Task: estimate the GGA-PBE result for cubic Li3AgF4 in Im-3m, #229 (remark: doubtful).
Answer: hole conductivity effective mass (directional harmonic mean) 1.207 m_0

Q: What does r²SCAN+D3(BJ) give for Hf3Zr2S10 in C2/m?
A: The hole conductivity effective mass (directional harmonic mean) is 0.787 m_0.